Computed values

At the DD-r2SCAN level, an O–H defect pair (O_{N}–Hᵢ) in wurtzite aluminium nitride (net spin 0 μB at charge +2 and 1 μB at charge +1, in a metastable form at charge +2) (remark: one charge is never the lowest (negative U); the pair isn't bound at some charges; the carrier changes its orbital on the way; one vibration describes it poorly; such barriers missed their lab check, and real ones can be far lower) shows a height of the crossing point above the initial-state minimum in the configuration coordinate diagram, hole capture at q = +1 of 0.00 eV. According to DFT-HSE06, a Ta interstitial defect (Taᵢ) in zinc-blende gallium monoarsenide (net spin 2 μB at charge +1 and 1 μB at charge 0) (remark: from an extrapolated curve; such barriers missed their lab check, and real ones can be far lower) has a height of the crossing point above the initial-state minimum in the configuration coordinate diagram, hole capture at q = 0 of 2.20 eV.